DFT results

formula; case; method; remark; Cl-Al distance in the product between the atoms that were meant to bond [Å]
α-AlF3(01-12), 5c site; ligand transfer F* + SiHCl(CH3)2 → Cl* + SiHF(CH3)2, which hands Cl to a top Al atom (originally bonded to 5 F), periodic surface cell, 1.92 nm² in area; r2SCAN+rVV10; the ligand ends on another atom; 3.82